Computed values

Ga4AlAs4N (P1)
functional: DFT-r2SCAN
mean distance from As to its 4 nearest neighbours: 2.448 Å

Ga₄In₂N₂Sb₃As (#1)
functional: DFT-r2SCAN
mean distance from As to its 4 nearest neighbours: 2.542 Å

Hg₃In₃As₂PSe₃ (#8)
functional: DFT-r2SCAN
mean distance from As to its 4 nearest neighbours: 2.621 Å
mean distance from P to its 4 nearest neighbours: 2.542 Å

Al6N2P2SbAs (P1)
functional: DFT-r2SCAN
mean distance from As to its 4 nearest neighbours: 2.446 Å

In₆PSb₂As₃ (#5)
functional: DFT-r2SCAN
mean distance from As to its 4 nearest neighbours: 2.658 Å
mean distance from Sb to its 4 nearest neighbours: 2.801 Å

Ca₂AsP₃N₈ (#1)
functional: DFT-r2SCAN
mean distance from As to its 4 nearest neighbours: 1.783 Å